Simulation summary

low-cristobalite SiO2(101) with 4.9 single silanol groups per square nanometre, reaction O-SiH2(NEt2)* + NH3 → O-SiH2(NH2)* + HNEt2 (co-reactant's ligand exchange; following O-H* + SiH2(NEt2)2 → O-SiH2(NEt2)* + HNEt2; the grafted Si is bonded to one O of the surface), 1.63 nm² cell / r2SCAN+rVV10 (remark: this method missed its lab check on barriers; a higher saddle may lie on the way; the saddle covers only part of the step) / activation energy with respect to the adsorbed reactant 0.60 eV / TS energy vs. separated reactants 0.03 eV / Ea,rev (from adsorbed products) 0.43 eV / max(Ej − Ei) over all states i and later states j of the reaction path, including the desorbed state 0.67 eV
Si(110) with H termination away from the reaction site, reaction Ge2H6(g) → GeH3* + GeH3* (dissociative adsorption; GeH3 goes to the Si atom and GeH3 to the Ge atom) at two bonded surface atoms (bare Si and bare Ge), 1.25 nm² cell / HSE06-D3(BJ)//r2SCAN+rVV10 with a CCSD(T) cluster correction (remark: r2SCAN+rVV10 missed its lab check on barriers) / activation energy with respect to the adsorbed reactant 0.70 eV / TS energy vs. separated reactants 0.18 eV / Ea,overall (largest energy increase from any state to a later one) 0.70 eV
Si(110) with H termination away from the reaction site, reaction C2H2(g) → C2H2* (addition to dangling bonds; one C atom bonds to each site) at two top atoms that surface each other across a trough (bare Si and bare Si), 1.25 nm² cell / rev-vdW-DF2//r2SCAN+rVV10 (remark: r2SCAN+rVV10 missed its lab check on barriers; its electronic state is in doubt) / activation energy with respect to the adsorbed reactant 0.05 eV / Ea,overall (largest energy increase from any state to a later one) 0.05 eV